Computed values

* La$_3$Cs$_3$Te$_5$S (space group Cm): DFT-r2SCAN directionally averaged hole effective mass (harmonic mean) 0.606 m_0, enthalpy of mixing ΔH$_{mix}$ from the R-3m end members CsLaS$_2$ and CsLaTe$_2$ 12.82 meV atom⁻¹
* PbBrI(100) (space group Pnma), 8.7 Å slab: DFT-HSE06 calculated minimum direct band gap 3.439 eV
* HfCl$_2$Br$_2$ (space group P2/c): PET-MAD-S 1.6+D3(BJ) (machine-learned potential) bulk modulus K 13 GPa
* BaNb2O6 (space group Pbam), (100) surface, 6.1 Å film: DFT-HSE06 E$_{surf}$ 0.7 J/m2
* KNaC2 (space group Pnma): DFT-PBEsol calculated band gap 3.9 eV
* Pb2SnSTe2 (space group P-3m1): revTPSS calculated band gap 0.3 eV
* FeMn$_3$Hf$_2$ (space group P6$_3$/mmc): DFT-PBEsol N(E) within ~0.4 eV of E$_F$ 1.147 states/eV per atom, DOS spin polarization near E$_F$ 4.41 %, Hill-averaged shear modulus G$_H$ 66.22 GPa, Young's modulus (Voigt–Reuss–Hill average) 176.5 GPa, elastic stiffness c11 224.0 GPa, elastic stiffness c12 111.2 GPa
* AgSbS$_2$(001) (space group P2/c), 16.2 Å slab: DFT-r2SCAN ionization potential 5.1 eV
* Ta2PtPd4 (space group C2/m), (001) surface, 12.6 Å film: DFT-r2SCAN N(E) within ~0.2 eV of E$_F$ 0.464 states/eV per atom
* La2Cu2O5 (space group Pbam), Co substituting for Cu, 1 in 8: TM N(E) within ~0.4 eV of E$_F$ 0.214 states/eV per atom, DOS spin polarization near E$_F$ -17.68 %, total spin magnetic moment of the cell 0.138 μB, largest atomic spin magnetic moment 0.741 μB
* AgFr$_2$F$_6$ (space group Fm-3m), substitutional zinc on the silver site (Zn$_\text{Ag}$), substitution level 1/4: DFT-r2SCAN (remark: doubtful: a missing or small moment may come from starting with too little spin, or none) N(E) within ~0.4 eV of E$_F$ 0.572 states/eV per atom
* ZnRhCa(010) (space group Pnma), 4.4 Å slab: r2SCAN+SOC (remark: doubtful: it includes the strain energy of another functional's geometry) E$_{surf}$ 0.9 J/m2
* Al$_4$NbTi (space group Pm): WC N(E) within ~0.4 eV of E$_F$ 0.446 states/eV per atom
* Zn$_3$NiZr$_2$ (space group P6$_3$/mmc): PET-OMat-S (machine-learned potential) (remark: without LO-TO splitting) ω$_{max}$(Γ) 277 cm-1
* TaAgCaS$_4$ (space group Cmcm), substitutional lanthanum on the calcium site (La$_\text{Ca}$), substitution level 1/4: DFT-r2SCAN energy of substitution 0.3 eV
* Ga$_3$InBa$_2$O$_8$ (space group R-3m): DFT-PBEsol calculated band gap 1.3 eV
* InMnF3 (space group C2/m), (100) surface, 10.8 Å film: HISS (remark: not the ground state) magnetic moment 1.0 μB/atom
* AgPd$_2$Ca$_3$(110) (space group P4/mmm), 10.0 Å slab: HISS calculated band gap 0.0 eV
* ZnAuLa$_2$Si$_2$(11-20) (space group P-6m2), 4.3 Å slab: DFT-r2SCAN workfunction 3.4 eV
* KNa2YCl6 (space group R3), Te substituting for Cl (site 1 of 2), 1 in 18: GW (G0W0 from r2SCAN) calculated energy gap between occupied and unoccupied states 3.062 eV
* Ni$_4$Sr$_4$SbAs$_3$N$_2$ (space group P1): DFT-PBEsol calculated band gap 0.0 eV
* ordered In$_{0.5}$Al$_{0.5}$Bi(110) (space group I-42d), 4.6 Å slab: sX-LDA calculated minimum direct band gap 1.311 eV
* Sn$_4$CuNi$_2$(0001) (space group R-3m), 8.6 Å slab: DFT-HSE06 calculated band gap 0.0 eV
* Ni2Se3 (space group R-3c), (0001) surface, 5.2 Å film: PBEsol+DMFT maximum PM-phase persistent d-shell moment 0.371 μB, largest unscreened (instantaneous) d-shell local moment 1.117 μB, quasiparticle mass renormalisation 1.465
* In2GaAlN4 (space group No. 38), neutral N vacancy (next to 2 Ga and 2 In), 32 atoms per supercell, pure elements as reference: BEEF-vdW (remark: doubtful: it includes the strain energy of another functional's geometry) formation energy E$_f$ 1.8 eV
* BiGa$_2$In$_6$ (space group C2/m): DFT-PBEsol atomic volume 25 Å³ per atom
* Ca2YCu9 (space group C2/m), neutral Ca vacancy, 36-atom cell, from the pure elements: r2SCAN+SOC (remark: doubtful: it includes the strain energy of another functional's geometry) formation energy E$_f$ 0.9 eV
* In$_3$Sr$_2$Ba, (101) surface slab, ~8 Å thick ({310} of the parent cubic lattice): DFT-r2SCAN N(E) within ~0.2 eV of E$_F$ 0.604 states/eV per atom
* Ge$_2$N$_2$S (space group Cmc2$_1$): optB88-vdW effective mass of electrons 0.37 m_0
* scheelite-type VYO$_4$(101) (space group I4$_1$/a), 13.7 Å slab: DFT-PBEsol E$_{surf}$ 1.0 J/m2
* Co$_4$HfSc$_3$ (space group Pmmm), neutral vacancy on the scandium sublattice (V$_\text{Sc}$) (8-fold site), calculated in a cell of 32 atoms: DFT-r2SCAN N(E) within ~0.4 eV of E$_F$ 0.594 states/eV per atom, DOS spin polarization near E$_F$ -20.04 %, total spin magnetic moment of the cell 5.366 μB, largest atomic spin magnetic moment 1.120 μB
* Al$_2$AuTi (space group P4/mmm), neutral vacancy on the aluminum sublattice (V$_\text{Al}$), vs. pure elements, 32 atoms/cell: optB88-vdW (remark: doubtful: it includes the strain energy of another functional's geometry) formation energy E$_f$ 1.9 eV